{"compound": "edge-site Si(OH)2-Si bond of a Si10 cluster model of H-terminated Si(100), oxidized in water by a H2O2 + NH3 mixture", "system": "stepwise oxidation by 1 molar preassociated etchant with 3 added explicit waters", "method": "ωB97M-V/SMD//B3LYP-D4", "remark": "this method missed its lab check", "ΔGRC relative to isolated reactants (T = 25 °C) [kJ mol⁻¹]": 15.1, "Gibbs free energy change at 25 °C from the separated reactants to transition state 1 (Si-O bond-forming step) [kJ mol⁻¹]": 45.5, "relative Gibbs energy of the intermediate adduct (25 °C, separated reactants taken as zero) [kJ mol⁻¹]": 24.5, "free energy of the second transition state (Si–O bond forming, Si–Si and O–O bonds breaking, hydrogen transfer) with respect to the isolated reactants at 25 °C [kJ mol⁻¹]": 44.0, "Gibbs free energy of the product complex relative to the separated reactants at 25 °C [kJ mol⁻¹]": -503.5}